First-principles data

Formula & Case & Theory & Remark & Result \\
\hline
bare Ru(0001) versus amorphous SiO2 with 4.1 OH per nm² & initial uptake of bis(acetylacetonato)dicarbonylruthenium after the inhibitor (dimethylamino)trimethylsilane (100 Pa; a full layer wherever it stays), precursor at 10 Pa & transition-state theory on optB88-vdW//r²SCAN+rVV10 (no better than guessing on published processes) & r2SCAN+rVV10 missed its lab check on sticking probabilities; first steps on ideal surfaces, not a film's selectivity; one patch of a glass that a learned potential made; the slab has a lower form; this approach missed its lab check on selectivity; uptake on Ru(0001) is rough; uptake on SiO2 is rough & log10 of the relative uptake rate on Ru(0001) versus SiO2 at 150 °C 28.8 \\
Cu(111) (clean surface) & reaction [C5H4N]* + Hf(MeCp)2Me(OMe) → Me* + [C5H4N]Hf(MeCp)2(OMe)* (Hf(MeCp)2Me(OMe) = methoxo(methyl)bis(methylcyclopentadienyl)hafnium) at a full inhibitor layer of pyridine (bound by pyridine → C5H4N* + ½ H2; 4.7 per nm²), less one molecule per cell,, 1.48 nm² supercell & r²SCAN+rVV10 & not checked against measurements; from a constrained structure, not a true saddle & TS energy relative to separated reactants 1.79 eV; reaction barrier from the adsorbed state 2.79 eV \\
CH3CHC surface species on ScSi(010) with Sc and Si in the topmost layer (axis lengths c < a < b) & - & RPBE//rev-vdW-DF2 & the same calculation in rev-vdW-DF2 missed its lab check & ΔEf [CH4(g)/H2(g) reference] 3.86 eV \\
CH3C(C)O(ads) → CH3CO(ads) + C(ads) on Rh(111) & - & optB88-vdW//rev-vdW-DF2 & not checked against measurements & reaction energy for separately adsorbed reactants and products -0.11 eV \\
gas-phase DI channel e⁻ + IrF(CO)2 → 2e⁻ + Ir(CO)2⁺ + F & - & PBE0-D3(BJ)//ωB97X-D3(BJ) & not checked against measurements; a ground state's spin is unsure & minimum energy thermochemically required for the reaction at 0 K 13.13 eV \\
bare NiAl(110) surface & surface Ni atom (bonded to H, 6 Al and 4 Ni; 0.2 Å below the adsorbate-free surface's top heavy atom; one of 2 alike) beside reacted AsH3 (split into AsH (on Al and Ni) and 2 × H (on Ni)), adsorbed at a surface density of 1.08 × 10¹⁴ per cm² & r²SCAN ΔSCF on r²SCAN+rVV10 geometries & its lab check passed, but had no case like this; other products may be lower & Fermi-referenced Ni 2p3/2 XPS binding energy calibrated to a single measured peak 852.73 eV; EB(Ni 2p3/2) − EB(substrate Ni 2p3/2) -0.14 eV; initial-state part of BE(Ni 2p3/2) − BE(substrate Ni 2p3/2) -0.12 eV; final-state (screening) contribution to the Ni 2p3/2 binding energy shift from the substrate line -0.02 eV \\
H⁻ + CH3CH⁺ (rearranged) ion-pair channel of gas-phase C2H5 under electron impact & parent molecule: ethyl radical & ωB97M-V//ωB97X-D3(BJ) & not checked against measurements & minimum energy thermochemically required for the reaction at 0 K 11.01 eV \\
cleavage of the In–N bond by aqueous F⁻ in the In(OH)F(H2O)-NHIn(OH)2(H2O) cluster model of InN & explicit solvation by 3 further H2O, 1 mol dm⁻³ etchant, mechanism in which the metal first coordinates the new ligand & PBE0-D3(BJ)/SMD//B3LYP-D4 & this method missed its lab check; the change with temperature is unreliable; the metal has fewer neighbors than in many solids, so may react far more easily than its film; the metal may hold too few waters; ωB97M-V's barriers on metals are below measured ones; forms with a further bridge, which can be much lower, were left out & log10 of the pseudo-first-order Eyring rate constant per bond in s⁻¹ at 80 °C and 1 mol/L etchant 3.6 \\
β-Si3N4(0001) (6.0 NH2/nm², 6.0 NH/nm²) & Hf atom (in C7H14HfN3; bonded to 3 N and 5 C, and to N of the surface) of the adsorbed product of the step N-Hf(C5H5)(NMe2)2* + N2H4 → N-Hf(C5H5)(NMe2)(NHNH2)* + HNMe2 (earlier: HfCp(NMe2)3 binds at N-H and loses NMe2 as HNMe2), adsorbed at a surface density of 0.67 × 10¹⁴ per cm² & HSE06 ΔSCF on r²SCAN+rVV10 geometries & its lab check passed, but had no case like this; its calibration, in a metal, may not carry over; the product may have lower forms; less sure for a transition metal in a compound & Hf 4f7/2 core-electron binding energy (CEBE) from the adsorbate-free substrate's vacuum level on a scale anchored to one measured line 19.61 eV \\
amorphous InGaZnO4 quenched at 270 K/ps & O atom (bonded to 3 Ga; 2.79 Å from the defect) at an O vacancy holding one H (charge -1; as H on metal; the missing O was bonded to 1 In, 1 Ga and 2 Zn; nearest metals Ga at 1.9 Å, Zn at 2.4 Å, Zn at 2.5 Å, In at 2.9 Å and Ga at 3.4 Å) & HSE06 on r²SCAN geometries & such values missed their lab check; a learned potential made the glass; it may ionize in a larger cell; metals trap two of the electrons, and in HSE06 such forms are almost never as stable as charge +1 & ¹⁷O QCC (C_Q) 5.39 MHz \\
O_Te + V_Te pair on opposite faces of a free-standing 2H-MoTe2 monolayer & - & HSE06 & not checked against measurements & ΔHf(q = 0) vs O2 gas and solid Te 0.66 eV \\
gas-phase dissociative electron attachment e⁻ + SiPh → Si + Ph⁻ & - & CCSD(T)//ωB97X-D3(BJ) & not checked against measurements & minimum energy thermochemically required for the reaction at 0 K 2.42 eV \\